DFT results

Calculations on monoclinic TlGa2UBr8 (P2/m, #10) with r2SCAN+rVV10 yield a distance to the next valence band of its spin of 0.10 eV.
Calculations on trigonal RhSn4 (P3_121, #152) with r2SCAN yield a shear modulus of 39.8 GPa, a Young's modulus of 103 GPa, a Poisson ratio of 0.29, a density of 8.23 g/cm³, a hydrostatic bulk modulus of 80.4 GPa and a universal anisotropy index of 0.37.